First-principles data

normal spinel Al2MgO4
functional: r2SCAN meta-GGA
κL along a at 600 K (BTE, r2SCAN): 15.44 W/m-K
phonon thermal conductivity along b at 600 K from r²SCAN Boltzmann transport calculations: 15.44 W/m-K
c-axis κ_lat at 600 K from first-principles Boltzmann transport (r²SCAN): 15.44 W/m-K
Λ50 at 600 K (phonon BTE, r2SCAN): 26.7 nm
isotopically pure average lattice thermal conductivity at 600 K (r2SCAN, BTE): 15.52 W/m-K
fractional four-phonon contribution to the inverse lifetime of heat-carrying phonons at 600 K from Boltzmann transport theory at the r2SCAN level: 6.2 %

HfMgO3 (R3c)
functional: r2SCAN meta-GGA
κL along a at 600 K (BTE, r2SCAN): 5.16 W/m-K
phonon thermal conductivity along b at 600 K from r²SCAN Boltzmann transport calculations: 5.16 W/m-K
c-axis κ_lat at 600 K from first-principles Boltzmann transport (r²SCAN): 5.98 W/m-K
Λ50 at 600 K (phonon BTE, r2SCAN): 29.5 nm
isotopically pure average lattice thermal conductivity at 600 K (r2SCAN, BTE): 5.45 W/m-K
fractional four-phonon contribution to the inverse lifetime of heat-carrying phonons at 600 K from Boltzmann transport theory at the r2SCAN level: 7.9 %

AlO3Y (Pnma)
functional: r2SCAN meta-GGA
κL along a at 600 K (BTE, r2SCAN): 4.97 W/m-K
phonon thermal conductivity along b at 600 K from r²SCAN Boltzmann transport calculations: 6.08 W/m-K
c-axis κ_lat at 600 K from first-principles Boltzmann transport (r²SCAN): 5.81 W/m-K
Λ50 at 600 K (phonon BTE, r2SCAN): 27.0 nm
isotopically pure average lattice thermal conductivity at 600 K (r2SCAN, BTE): 5.63 W/m-K
fractional four-phonon contribution to the inverse lifetime of heat-carrying phonons at 600 K from Boltzmann transport theory at the r2SCAN level: 6.6 %

SrDy2O4 (Pnma)
functional: r2SCAN meta-GGA
κL along a at 600 K (BTE, r2SCAN): 1.71 W/m-K
phonon thermal conductivity along b at 600 K from r²SCAN Boltzmann transport calculations: 3.63 W/m-K
c-axis κ_lat at 600 K from first-principles Boltzmann transport (r²SCAN): 1.70 W/m-K
Λ50 at 600 K (phonon BTE, r2SCAN): 11.6 nm
isotopically pure average lattice thermal conductivity at 600 K (r2SCAN, BTE): 2.35 W/m-K
fractional four-phonon contribution to the inverse lifetime of heat-carrying phonons at 600 K from Boltzmann transport theory at the r2SCAN level: 15.2 %

Be3O4Sr (P-62c)
functional: r2SCAN meta-GGA
κL along a at 600 K (BTE, r2SCAN): 5.69 W/m-K
phonon thermal conductivity along b at 600 K from r²SCAN Boltzmann transport calculations: 5.69 W/m-K
c-axis κ_lat at 600 K from first-principles Boltzmann transport (r²SCAN): 4.82 W/m-K
Λ50 at 600 K (phonon BTE, r2SCAN): 4.1 nm
isotopically pure average lattice thermal conductivity at 600 K (r2SCAN, BTE): 5.40 W/m-K
fractional four-phonon contribution to the inverse lifetime of heat-carrying phonons at 600 K from Boltzmann transport theory at the r2SCAN level: 13.3 %

GaGeO3 (P-31m)
functional: r2SCAN meta-GGA
κL along a at 600 K (BTE, r2SCAN): 13.09 W/m-K
phonon thermal conductivity along b at 600 K from r²SCAN Boltzmann transport calculations: 13.09 W/m-K
c-axis κ_lat at 600 K from first-principles Boltzmann transport (r²SCAN): 8.73 W/m-K
Λ50 at 600 K (phonon BTE, r2SCAN): 73.8 nm
isotopically pure average lattice thermal conductivity at 600 K (r2SCAN, BTE): 11.74 W/m-K
fractional four-phonon contribution to the inverse lifetime of heat-carrying phonons at 600 K from Boltzmann transport theory at the r2SCAN level: 6.0 %

Al7GaO12 (R-3)
functional: r2SCAN meta-GGA
κL along a at 600 K (BTE, r2SCAN): 8.83 W/m-K
phonon thermal conductivity along b at 600 K from r²SCAN Boltzmann transport calculations: 8.83 W/m-K
c-axis κ_lat at 600 K from first-principles Boltzmann transport (r²SCAN): 9.54 W/m-K
Λ50 at 600 K (phonon BTE, r2SCAN): 32.5 nm
isotopically pure average lattice thermal conductivity at 600 K (r2SCAN, BTE): 9.08 W/m-K
fractional four-phonon contribution to the inverse lifetime of heat-carrying phonons at 600 K from Boltzmann transport theory at the r2SCAN level: 5.0 %

BaO4Y2 (Pnma)
functional: r2SCAN meta-GGA
κL along a at 600 K (BTE, r2SCAN): 2.15 W/m-K
phonon thermal conductivity along b at 600 K from r²SCAN Boltzmann transport calculations: 4.29 W/m-K
c-axis κ_lat at 600 K from first-principles Boltzmann transport (r²SCAN): 1.85 W/m-K
Λ50 at 600 K (phonon BTE, r2SCAN): 14.0 nm
isotopically pure average lattice thermal conductivity at 600 K (r2SCAN, BTE): 2.77 W/m-K
fractional four-phonon contribution to the inverse lifetime of heat-carrying phonons at 600 K from Boltzmann transport theory at the r2SCAN level: 9.0 %